Crystal & System & Theory & Remark & Result \\
\hline
B substituting for Si at the coincidence interface of C54 TiSi2(001) with two sheets of graphene & most stable site, one solute atom per 0.59 nm², matched at 1:4 surface cells, rotated by 0.1°, graphene strained by -2.8% and -3.4%, with a the shortest axis and c the longest & r2SCAN+rVV10 & an idealized interface, with no sites tried inside the graphene & shortest B–Si interatomic distance involving the solute 2.02 angstrom; shortest B–Ti interatomic distance involving the solute 2.29 angstrom; q_Bader of the B solute -1.86 e; Voronoi volume of the B solute 14.2 Å^3 \\
B substituting for Si at the (211) twin boundary in C11b WSi2 & most stable site, one solute atom per 0.85 nm² & r²SCAN & - & shortest B–Si interatomic distance involving the solute 2.22 angstrom; shortest B–W interatomic distance involving the solute 2.31 angstrom; q_Bader of the B solute -0.75 e; Voronoi volume of the B solute 12.0 Å^3 \\
interstitial B at the Σ5 (310)[001] symmetric tilt grain boundary in fluorite CoSi2 & most stable site, one solute atom per 0.89 nm² & r²SCAN & - & shortest B–Si interatomic distance involving the solute 2.04 angstrom; shortest B–Co interatomic distance involving the solute 2.11 angstrom; q_Bader of the B solute -1.61 e; Voronoi volume of the B solute 10.2 Å^3 \\